Cu₂MnPt in I4/mmm, No. 139 (spins up-up-down) was studied in AM05, where its net magnetic moment equals 0.34 μB per atom. Within PBEsol+SOC, Mn₂PRh₃ in P3̄m1, No. 164 is found to have a net magnetic moment of 1.55 μB per atom.